First-principles data

At the r²SCAN+rVV10//rev-vdW-DF2 level, the conversion of adsorbed CH₃CCH and adsorbed oxygen into adsorbed CH₂CCH and adsorbed OH on Ir(100) (remark: the same calculation in rev-vdW-DF2 missed its lab check) shows an E_a relative to separately adsorbed reactants of 1.14 eV.
According to rev-vdW-DF2, the reaction Rh(C2H4)2(acac)* + O* → Rh(C2H4)2* + CH3C(O)2CHC(CH3)O* on Rh(111) precovered with 7.6 O per nm² (1.57 nm² cell, acac: acetylacetonate) (remark: this method missed its lab check on clean surfaces' barriers; the layer has a lower arrangement that the search missed; the barrier may be too high, as the path starts above the reactants' lowest state; the layer rearranges into a higher form than its reference, and a lower one may exist; the search may have missed a lower arrangement of the layer; the barrier may be too low, as DFT didn't follow the whole path; DFT didn't follow the whole path) has an E_a relative to separately adsorbed reactants of 1.82 eV.
At the r²SCAN+rVV10//rev-vdW-DF2 level, the conversion of adsorbed Mo(CH₂CHCHCH₂)₃ and adsorbed oxygen into adsorbed Mo(CH₂CHCHCH₂)₂(CH₂CHCCH₂) and adsorbed OH on Mo(110) (remark: the same calculation in rev-vdW-DF2 missed its lab check; the barrier may be far too high, as the path may not begin at the reactant's lowest pose) shows an E_a relative to separately adsorbed reactants of 2.49 eV.